Relaxed structures from a DFT study of these cases:
- an O vacancy with added H near the interface of amorphous ZrO2 on amorphous Al2O3
- an O vacancy near the interface of amorphous ZrO2 on amorphous Al2O3

They can include metastable forms and reference structures, such as a clean host or a free molecule. Learned potentials proposed many of the starting structures, and made any amorphous part.

A periodic cell (Al52HO157Zr40, charge +2, net moment 1 μB), relaxed in r2SCAN:
250
Lattice="11 0 0 0 11 0 0 0 23.5601" pbc="T T T"
Al 3.465 7.109 -0.002
O 0.687 4.514 0.083
Zr 10.994 6.552 0.169
Zr 1.107 9.482 0.29
Zr 4.588 2.233 0.424
O 2.336 0.15 0.496
O 9.578 3.091 0.486
O 3.804 5.387 0.518
O 6.965 7.223 0.515
Zr 8.082 1.791 0.793
O 9.927 8.178 1.036
Zr 7.971 8.873 1.068
Zr 4.411 9.995 1.073
O 1.415 7.632 1.437
O 8.507 10.924 1.389
O 7.442 4.968 1.548
O 4.301 7.756 1.473
O 0.801 1.887 1.586
O 6.227 9.795 1.79
Zr 5.378 5.756 1.906
O 4.296 1.044 2.004
O 4.987 3.645 2.022
Zr 10.962 3.731 2.081
O 10.196 5.719 2.065
O 0.608 10.014 2.192
O 6.946 1.636 2.591
Zr 2.025 0.598 2.722
O 3.216 9.841 2.766
O 1.694 4.178 2.865
Zr 10.826 8.138 2.936
O 8.432 8.99 3.129
Zr 8.391 5.362 3.295
Zr 2.968 7.892 3.327
O 3.943 6.074 3.384
O 6.699 6.671 3.383
Zr 7.386 10.777 3.391
Zr 5.184 2.372 3.597
O 9.534 3.569 3.577
O 1.242 6.819 3.975
O 3.315 1.587 4.135
O 9.034 0.677 4.237
O 7.012 3.94 4.177
O 9.454 6.983 4.318
Zr 2.621 4.852 4.418
O 0.987 0.743 4.462
O 6.06 9.601 4.503
O 4.453 3.93 4.716
O 0.087 9.026 4.83
Zr 7.52 7.949 4.851
Zr 8.389 2.492 5.002
O 6.484 1.502 5.205
O 3.49 8.159 5.373
Zr 10.431 10.8 5.505
O 1.697 3.349 5.58
Zr 0.148 7.108 5.733
O 8.586 9.555 5.739
O 7.568 6.033 5.767
Zr 5.998 4.676 5.923
Zr 2.379 1.42 5.95
O 1.788 5.807 6.125
Zr 4.845 9.454 6.183
O 10.066 1.945 6.265
O 4.209 0.429 6.406
O 10.273 5.347 6.394
O 7.744 3.53 6.677
O 6.505 8.304 6.661
O 1.404 10.842 6.772
O 4.345 5.675 6.875
O 4.922 3.191 7.122
Zr 0.777 4.151 7.2
O 1.058 8.062 7.341
Zr 5.866 1.406 7.46
Zr 2.959 6.946 7.479
Zr 8.539 5.364 7.575
O 10.048 10.432 7.591
O 7.853 0.763 7.698
Zr 7.95 9.51 7.655
O 1.698 2.367 7.929
O 9.043 7.576 7.898
O 3.704 8.79 8.004
O 5.896 10.312 8.002
O 6.554 5.3 8.102
Zr 9.634 1.552 8.227
O 10.049 3.716 8.399
Zr 0.887 9.848 8.4
O 1.488 5.624 8.548
Zr 4.958 4.364 8.757
O 4.254 1.096 9.105
O 6.205 2.697 9.261
O 0.107 0.726 9.541
O 3.871 6.267 9.482
Zr 4.386 10.037 9.521
O 8.784 5.674 9.578
O 8.639 9.496 9.68
O 2.318 10.579 9.744
Zr 2.232 1.75 9.821
O 3.216 3.734 9.766
Zr 9.582 7.518 9.943
O 9.002 2.105 10.092
O 0.465 8.503 10.111
O 5.907 8.503 10.193
Zr 2.017 5.263 10.409
O 0.906 3.581 10.623
Zr 9.59 4.025 10.551
Zr 5.539 1.853 10.945
O 5.743 10.886 10.942
O 10.817 5.982 11.076
Zr 4.705 7.192 11.088
O 5.262 4.246 11.231
O 3.478 8.796 11.162
Zr 7.383 9.668 11.256
Zr 10.169 0.903 11.448
O 3.634 1.787 11.504
H 4.364 4.282 11.594
O 8.561 7.854 11.652
O 1.25 1.391 11.847
O 8.099 4.321 11.812
Zr 1.488 9.02 11.825
O 8.195 0.429 11.95
O 3.103 6.086 12.053
O 6.283 6.517 12.243
O 10.173 2.793 12.258
O 10.874 10.108 12.338
Al 0.893 3.159 12.398
Al 6.549 4.75 12.353
O 6.381 2.23 12.841
Al 10.792 6.206 12.851
Al 2.725 1.262 12.956
O 1.066 7.473 13.076
O 0.761 4.78 13.217
Al 7.629 7.334 13.152
O 7.043 9.09 13.199
O 2.093 10.461 13.418
Al 8.069 1.445 13.475
O 2.235 2.915 13.582
O 9.122 6.156 13.617
O 4.217 0.649 13.811
O 9.79 0.817 13.844
Al 2.756 6.6 13.788
O 6.684 4.644 14.095
O 3.562 8.215 14.051
Al 0.256 10.745 14.1
Al 5.572 1.616 14.325
Al 8.436 4.6 14.367
O 8.625 2.871 14.454
O 4.408 5.888 14.523
Al 3.592 10.032 14.459
O 6.979 0.556 14.645
Al 6.851 9.795 14.819
Al 1.516 4.106 14.868
O 6.819 7.283 14.907
O 0.831 1.229 15.086
Al 10.193 2.161 15.103
Al 4.94 7.568 15.126
Al 5.396 4.665 15.305
O 1.982 5.848 15.252
O 5.188 9.495 15.371
O 10.773 9.681 15.405
O 5.179 2.874 15.521
O 10.781 3.898 15.478
O 8.177 9.244 15.843
O 8.415 5.253 16.047
O 3.028 10.791 15.962
Al 8.165 7.403 16.146
Al 2.156 1.343 16.25
O 2.34 3.198 16.19
O 9.944 7.134 16.363
O 9.597 1.259 16.501
Al 9.286 10.46 16.573
Al 10.218 5.238 16.659
Al 0.036 8.496 16.695
O 4.319 7.357 16.778
Al 2.24 6.284 16.999
O 5.818 4.928 17.053
Al 4.292 10.348 17.218
Al 5.46 2.441 17.299
O 1.615 7.961 17.333
O 5.261 0.768 17.387
O 7.205 2.883 17.521
Al 7.594 4.687 17.548
O 0.684 5.568 17.56
O 7.319 7.189 17.693
O 7.981 0.011 17.81
Al 8.466 1.691 17.757
O 10.314 9.72 17.824
O 2.44 1.544 17.949
Al 2.502 3.393 17.98
Al 5.567 7.639 17.981
O 9.547 4.397 18.131
O 3.148 5.201 18.071
O 5.504 9.368 18.176
O 2.942 10.091 18.42
O 4.356 3.176 18.549
Al 4.847 4.988 18.631
Al 2.093 8.676 18.895
Al 6.86 10.246 18.898
O 1.114 3.573 19.122
Al 0.104 5.079 19.242
O 9.094 2.073 19.323
O 7.568 5.139 19.277
O 5.264 6.599 19.34
Al 10.641 10.393 19.437
Al 2.62 0.525 19.475
Al 7.985 6.983 19.464
O 9.718 6.86 19.643
O 0.796 0.653 19.741
O 7.64 8.86 19.688
Al 8.77 3.849 19.788
O 0.637 9 19.846
O 1.079 6.246 20.229
O 3.006 7.932 20.18
O 6.638 0.445 20.256
Al 0.916 2.335 20.372
O 5.276 4.433 20.422
O 2.676 2.032 20.472
Al 3.906 3.234 20.609
Al 10.964 7.57 20.618
O 9.382 10.787 20.571
Al 8.209 1.282 20.707
O 10.214 4.248 20.732
O 3.68 10.662 20.784
O 7.781 3.041 21.047
Al 2.651 6.332 21.039
Al 5.707 6.073 21.132
O 7.241 6.976 21.172
O 2.928 4.556 21.368
Al 7.206 8.713 21.394
Al 3.929 8.911 21.37
Al 5.229 0.297 21.452
O 5 2.228 21.605
O 5.622 9.387 21.652
Al 6.325 3.454 21.841
O 4.335 6.96 21.91
O 0.383 2.415 22.075
O 0.045 8.088 22.315
Al 9.458 10.625 22.327
O 8.392 1.01 22.48
Al 10.299 3.865 22.528
O 6.353 5.068 22.543
O 8.338 9.287 22.607
O 1.981 6.414 22.75
O 9.364 5.518 22.916
O 0.03 10.964 23.001
Al 2.467 4.559 23.141
O 3.129 8.899 23.058
O 5.09 0.339 23.241
Al 1.238 1.514 23.424
O 2.721 2.782 23.43
O 6.524 2.714 23.506
Al 7.693 5.724 23.476

A periodic cell (Al52HO157Zr40, net moment 1 μB), relaxed in r2SCAN:
250
Lattice="11 0 0 0 11 0 0 0 23.5601" pbc="T T T"
O 0.685 4.498 0.135
Al 3.264 7.123 0.086
Zr 0.004 6.55 0.155
Zr 4.601 2.234 0.411
Zr 1.091 9.461 0.374
O 9.585 3.082 0.517
O 3.711 5.395 0.545
O 7.059 7.232 0.508
O 2.294 0.14 0.56
Zr 8.104 1.773 0.805
O 10.077 8.274 1.045
Zr 4.472 9.966 1.047
Zr 8.021 8.897 1.058
O 1.631 7.549 1.278
O 4.364 7.751 1.42
O 8.591 10.914 1.38
O 7.428 4.964 1.587
O 0.84 1.928 1.655
O 6.3 9.799 1.765
Zr 5.352 5.762 1.866
O 4.315 1.049 1.981
O 4.991 3.638 1.99
O 10.22 5.843 2.108
Zr 0.011 3.789 2.155
O 0.74 9.828 2.375
O 6.948 1.576 2.566
O 3.318 9.842 2.719
Zr 2.085 0.582 2.756
Zr 10.671 8.035 3.042
O 1.619 4.264 3.108
O 8.501 8.925 3.108
Zr 3.009 7.898 3.283
Zr 8.307 5.329 3.392
O 3.956 6.101 3.373
O 6.652 6.685 3.368
Zr 7.446 10.764 3.464
Zr 5.204 2.347 3.574
O 9.518 3.594 3.578
O 1.282 7.051 3.906
O 9.114 0.725 4.15
O 3.344 1.526 4.14
O 6.967 3.884 4.183
O 9.425 6.949 4.378
O 0.996 0.769 4.456
O 6.064 9.549 4.455
Zr 2.695 4.947 4.622
O 4.441 3.868 4.677
Zr 7.486 7.927 4.856
O 10.931 8.95 4.941
Zr 8.406 2.478 5.015
O 6.55 1.393 5.139
O 3.484 8.336 5.202
Zr 10.437 10.821 5.507
O 7.596 5.946 5.646
O 8.482 9.689 5.624
O 1.893 3.388 5.743
Zr 5.895 4.722 5.929
Zr 2.368 1.383 5.976
O 1.629 5.916 6.145
Zr 10.936 7.16 6.071
Zr 4.834 9.46 6.161
O 10.034 1.903 6.282
O 10.256 5.182 6.332
O 4.176 0.424 6.398
O 4.204 5.857 6.401
O 7.74 3.474 6.682
O 6.557 8.284 6.653
O 1.341 10.81 6.728
O 4.976 3.272 7.159
Zr 0.799 4.145 7.309
Zr 5.881 1.442 7.45
Zr 8.546 5.254 7.534
O 1.14 8.09 7.456
O 10.004 10.407 7.545
Zr 2.938 6.901 7.564
O 9.407 7.372 7.634
Zr 7.919 9.635 7.583
O 7.883 0.769 7.722
O 6.483 5.402 7.92
O 3.804 8.748 7.944
O 5.927 10.336 7.92
O 1.506 2.243 7.967
Zr 9.647 1.578 8.293
O 10.008 3.73 8.421
Zr 0.845 9.902 8.462
O 1.598 5.508 8.571
Zr 5.19 4.297 8.974
O 4.325 1.133 9.058
O 6.389 2.543 9.123
O 3.995 6.304 9.407
O 8.556 9.271 9.529
Zr 4.41 10.047 9.496
O 10.924 0.554 9.596
O 3.336 3.678 9.555
O 8.708 5.648 9.574
O 2.356 10.685 9.55
Zr 2.386 1.845 9.796
Zr 9.616 7.451 9.96
O 0.46 8.533 10.149
O 9.05 2.189 10.19
O 5.859 8.489 10.214
O 0.826 3.696 10.546
Zr 9.672 4.081 10.641
Zr 2.262 5.278 10.584
O 5.873 10.912 10.788
Zr 5.664 1.894 10.938
O 5.813 4.049 10.936
O 10.685 6.084 11.2
Zr 4.612 7.202 11.157
O 3.527 9.035 11.157
Zr 7.386 9.618 11.198
Zr 10.24 0.925 11.52
O 3.773 1.771 11.507
H 3.997 5.226 11.552
O 8.565 7.851 11.638
O 1.376 1.461 11.716
O 8.265 0.351 11.933
Zr 1.551 8.878 11.887
O 2.62 6.883 11.971
O 8.318 4.456 12.193
O 6.274 6.532 12.21
Al 1.041 3.251 12.312
Al 6.59 4.779 12.265
O 10.956 10.125 12.344
O 10.323 2.828 12.35
Al 2.779 1.261 12.909
O 6.46 2.118 12.854
Al 10.733 6.291 12.967
Al 7.605 7.347 13.139
O 0.919 4.917 13.186
O 6.994 9.086 13.162
O 0.836 7.615 13.419
O 2.107 10.489 13.424
Al 8.079 1.35 13.495
O 2.227 2.872 13.619
O 4.244 0.629 13.811
O 9.806 0.782 13.847
O 9.081 6.303 13.753
Al 2.514 6.718 13.843
O 6.591 4.615 14.033
O 3.458 8.257 14.144
Al 0.285 10.709 14.109
Al 8.381 4.547 14.169
Al 5.606 1.576 14.324
O 8.596 2.817 14.466
O 4.307 5.901 14.464
Al 3.573 10.061 14.475
O 6.988 0.482 14.684
Al 6.827 9.713 14.821
Al 1.541 4.106 14.859
O 6.731 7.302 14.897
O 0.815 1.208 15.12
Al 10.193 2.152 15.07
Al 4.855 7.543 15.126
Al 5.315 4.651 15.232
O 1.947 5.847 15.326
O 10.798 3.892 15.417
O 5.155 9.489 15.41
O 10.761 9.677 15.433
O 5.155 2.838 15.502
O 8.185 9.181 15.818
O 8.387 5.206 15.971
O 3.033 10.825 15.976
Al 8.157 7.311 16.076
O 2.347 3.212 16.212
Al 2.147 1.358 16.251
O 9.932 7.086 16.397
O 9.585 1.238 16.482
Al 9.283 10.428 16.541
Al 10.199 5.197 16.616
Al 0.007 8.461 16.696
O 4.285 7.316 16.795
O 5.766 4.889 17.011
Al 2.212 6.26 17.048
Al 4.301 10.336 17.203
Al 5.438 2.439 17.282
O 5.246 0.764 17.445
O 1.581 7.934 17.356
O 7.183 2.856 17.496
Al 7.566 4.656 17.474
O 0.661 5.508 17.563
Al 8.443 1.661 17.722
O 7.305 7.151 17.654
O 10.287 9.694 17.831
O 7.963 10.978 17.784
O 2.425 1.547 17.959
Al 2.48 3.392 18.001
Al 5.562 7.616 17.96
O 9.531 4.354 18.098
O 3.131 5.192 18.135
O 5.495 9.343 18.171
O 2.933 10.075 18.405
O 4.354 3.17 18.577
Al 4.856 4.981 18.631
Al 2.083 8.667 18.894
Al 6.854 10.22 18.882
O 1.096 3.543 19.151
Al 0.073 5.046 19.232
O 7.541 5.101 19.216
O 9.057 2.043 19.3
O 5.27 6.592 19.339
Al 7.954 6.941 19.432
Al 10.635 10.375 19.428
Al 2.627 0.503 19.465
O 9.689 6.821 19.645
O 7.625 8.829 19.679
O 0.8 0.626 19.757
Al 8.745 3.822 19.751
O 0.624 8.98 19.847
O 1.068 6.225 20.184
O 3 7.912 20.165
O 6.64 0.405 20.259
Al 0.933 2.303 20.397
O 5.287 4.435 20.448
O 2.69 2 20.48
Al 3.924 3.209 20.582
Al 10.95 7.538 20.598
O 9.387 10.779 20.571
Al 8.198 1.267 20.7
O 10.177 4.22 20.735
O 3.691 10.624 20.769
O 7.762 3.029 21.029
Al 2.644 6.3 21.003
Al 5.669 6.077 21.172
O 7.225 6.94 21.159
O 2.929 4.519 21.343
Al 5.226 0.269 21.44
Al 7.207 8.68 21.391
Al 3.918 8.862 21.387
O 5.011 2.215 21.593
O 5.619 9.348 21.682
Al 6.324 3.457 21.843
O 4.28 6.945 21.932
O 0.389 2.404 22.1
O 0.013 8.053 22.297
Al 9.469 10.622 22.326
O 8.403 1.007 22.474
Al 10.288 3.844 22.55
O 6.329 5.066 22.595
O 8.354 9.274 22.586
O 1.916 6.348 22.665
O 9.37 5.492 22.94
O 3.08 8.911 23.049
Al 2.449 4.537 23.113
O 0.018 10.948 23.059
O 5.08 0.334 23.221
O 2.719 2.765 23.429
Al 1.228 1.519 23.481
O 6.544 2.696 23.496
Al 7.705 5.692 23.514

A periodic cell (Al52HO157Zr40, charge -1), relaxed in r2SCAN:
250
Lattice="11 0 0 0 11 0 0 0 23.5601" pbc="T T T"
O 0.707 4.508 0.133
Al 3.285 7.131 0.063
Zr 0.024 6.558 0.156
Zr 4.618 2.249 0.416
Zr 1.107 9.467 0.378
O 9.603 3.09 0.512
O 3.73 5.398 0.523
O 7.099 7.236 0.522
O 2.302 0.152 0.56
Zr 8.122 1.785 0.814
O 10.1 8.285 1.042
Zr 4.489 9.976 1.029
Zr 8.041 8.912 1.055
O 1.674 7.548 1.244
O 4.386 7.756 1.393
O 8.62 10.929 1.382
O 7.435 4.953 1.601
O 0.855 1.942 1.664
O 6.319 9.816 1.746
Zr 5.346 5.77 1.874
O 4.338 1.056 1.978
O 4.997 3.647 1.992
O 10.232 5.861 2.103
Zr 0.019 3.814 2.174
O 0.758 9.803 2.384
O 6.958 1.586 2.563
O 3.325 9.853 2.676
Zr 2.086 0.585 2.764
O 1.612 4.308 3.115
Zr 10.641 8.032 3.058
O 8.502 8.924 3.106
Zr 2.973 7.903 3.222
Zr 8.274 5.307 3.424
O 3.935 6.11 3.352
O 6.636 6.678 3.368
Zr 7.437 10.769 3.471
Zr 5.196 2.354 3.583
O 9.508 3.587 3.582
O 1.253 7.052 3.882
O 3.308 1.567 4.112
O 9.108 0.712 4.186
O 6.951 3.877 4.213
O 9.387 6.932 4.386
O 6.067 9.534 4.435
O 1.001 0.717 4.484
O 4.423 3.877 4.676
Zr 2.693 4.989 4.658
Zr 7.457 7.923 4.861
Zr 8.38 2.474 5.036
O 10.9 8.936 4.962
O 6.535 1.374 5.108
O 3.446 8.386 5.101
Zr 10.424 10.804 5.542
O 8.465 9.666 5.633
O 1.869 3.378 5.686
O 7.529 5.939 5.677
Zr 2.359 1.375 5.989
Zr 5.809 4.74 5.986
Zr 10.872 7.125 6.079
Zr 4.781 9.424 6.132
O 1.569 5.917 6.155
O 4.185 0.398 6.255
O 10.044 1.921 6.297
O 10.174 5.149 6.302
O 4.141 5.851 6.413
O 6.513 8.272 6.644
O 7.73 3.428 6.718
O 1.338 10.81 6.795
O 4.898 3.224 7.174
Zr 0.737 4.101 7.232
Zr 5.775 1.375 7.435
Zr 8.484 5.221 7.55
O 1.046 8.071 7.469
O 9.339 7.322 7.646
Zr 7.839 9.657 7.577
O 9.953 10.415 7.581
O 7.816 0.779 7.675
Zr 2.821 6.908 7.718
O 1.502 2.26 7.919
O 3.75 8.756 7.899
O 5.856 10.315 7.907
O 6.426 5.3 7.965
Zr 9.581 1.592 8.286
O 9.996 3.721 8.44
O 1.553 5.39 8.539
Zr 0.787 9.85 8.495
O 3.974 0.932 8.838
Zr 5.091 4.211 9.031
O 6.174 2.377 9.191
O 4.079 6.133 9.423
O 8.427 9.282 9.511
Zr 4.306 9.945 9.54
O 10.976 0.671 9.561
O 3.244 3.612 9.645
O 8.626 5.59 9.59
Zr 2.33 1.785 9.752
Zr 9.484 7.455 9.929
O 2.206 10.414 9.899
O 0.143 8.627 10.094
O 8.982 2.193 10.182
O 5.815 8.437 10.186
Zr 2.171 5.428 10.516
O 0.832 3.797 10.63
Zr 9.661 4.083 10.639
O 5.853 10.924 10.635
O 5.785 4.006 10.998
Zr 5.729 1.858 11.105
O 10.648 6.128 11.152
Zr 4.574 7.184 11.173
Zr 7.307 9.623 11.194
O 3.738 9.118 11.444
Zr 10.235 0.909 11.507
O 3.804 1.665 11.453
H 3.82 5.181 11.603
O 8.469 7.856 11.632
Zr 1.625 8.93 11.601
O 1.369 1.518 11.721
O 8.218 0.364 11.947
O 2.584 6.961 11.977
O 8.319 4.464 12.206
O 6.224 6.514 12.247
O 10.283 2.805 12.345
Al 0.986 3.27 12.342
Al 6.587 4.776 12.301
O 0.006 10.172 12.279
Al 2.79 1.273 12.889
Al 10.681 6.361 12.919
O 6.506 2.137 12.97
O 0.855 4.961 13.181
Al 7.555 7.361 13.15
O 6.936 9.102 13.166
O 0.749 7.702 13.351
O 2.139 10.531 13.41
Al 8.118 1.327 13.55
O 2.267 2.952 13.561
O 4.279 0.663 13.811
O 9.048 6.335 13.751
Al 2.319 6.89 13.821
O 9.83 0.754 13.859
O 6.632 4.6 14.069
Al 0.344 10.687 14.056
Al 8.415 4.546 14.177
O 3.416 8.251 14.248
Al 5.641 1.546 14.414
O 8.645 2.814 14.495
Al 3.579 10.073 14.451
O 4.381 5.851 14.585
O 7.022 0.448 14.737
Al 1.579 4.17 14.83
O 6.735 7.354 14.925
Al 6.83 9.664 14.852
O 0.868 1.239 15.068
Al 10.25 2.152 15.068
Al 4.817 7.496 15.162
Al 5.378 4.621 15.293
O 1.946 5.919 15.295
O 10.843 3.905 15.415
O 5.15 9.498 15.444
O 10.816 9.701 15.431
O 5.209 2.809 15.587
O 8.232 9.182 15.822
O 8.429 5.216 15.981
O 3.085 10.877 15.962
Al 8.195 7.313 16.072
Al 2.186 1.397 16.217
O 2.385 3.255 16.18
O 9.973 7.094 16.393
O 9.664 1.252 16.498
Al 9.33 10.442 16.526
Al 10.257 5.214 16.608
Al 0.042 8.475 16.688
O 4.258 7.316 16.85
Al 2.298 6.299 17.027
O 5.831 4.895 17.057
Al 4.337 10.331 17.178
Al 5.5 2.414 17.353
O 1.608 7.951 17.356
O 5.312 0.735 17.53
O 7.244 2.863 17.537
Al 7.624 4.673 17.499
O 0.731 5.517 17.546
Al 8.521 1.678 17.735
O 7.336 7.155 17.655
O 8.013 0.003 17.779
O 10.319 9.7 17.828
O 2.464 1.58 17.931
Al 2.508 3.421 17.977
Al 5.587 7.611 17.968
O 9.586 4.38 18.105
O 3.179 5.191 18.126
O 5.52 9.333 18.162
O 2.959 10.094 18.381
O 4.395 3.17 18.599
Al 4.898 4.982 18.647
Al 6.856 10.264 18.848
Al 2.116 8.687 18.885
O 1.133 3.553 19.144
Al 0.127 5.06 19.214
O 7.599 5.124 19.238
O 9.122 2.063 19.319
Al 2.66 0.525 19.435
O 5.304 6.594 19.351
Al 7.988 6.976 19.432
Al 10.665 10.387 19.422
O 9.72 6.867 19.643
O 0.831 0.645 19.726
O 7.64 8.869 19.66
Al 8.795 3.844 19.767
O 0.667 9.005 19.854
O 3.039 7.926 20.149
O 1.106 6.25 20.163
O 6.673 0.428 20.255
Al 0.962 2.312 20.39
O 2.717 2.006 20.473
O 5.324 4.446 20.457
Al 3.953 3.216 20.573
Al 10.989 7.56 20.596
O 9.426 10.794 20.576
Al 8.234 1.281 20.702
O 10.227 4.25 20.741
O 3.724 10.64 20.743
O 7.799 3.044 21.031
Al 2.68 6.312 20.988
Al 5.71 6.094 21.175
O 7.251 6.978 21.151
O 2.956 4.527 21.327
Al 5.251 0.292 21.43
Al 7.232 8.717 21.371
Al 3.945 8.884 21.374
O 5.043 2.227 21.583
O 5.642 9.371 21.682
Al 6.355 3.47 21.843
O 4.307 6.955 21.923
O 0.411 2.409 22.094
O 0.041 8.066 22.297
Al 9.49 10.637 22.331
O 8.421 1.019 22.476
Al 10.316 3.854 22.554
O 6.374 5.082 22.59
O 1.936 6.351 22.641
O 8.375 9.291 22.581
O 9.391 5.498 22.944
O 3.099 8.927 23.027
Al 2.466 4.545 23.098
O 0.035 10.96 23.067
O 5.086 0.353 23.21
O 2.736 2.773 23.42
Al 1.242 1.531 23.488
O 6.561 2.708 23.495
Al 7.734 5.69 23.542
